Calculated properties

At the GGA-PBE level, Fe2PtNi9 (space group P-3m1) shows a mean atomic volume of 12 Å^3/atom.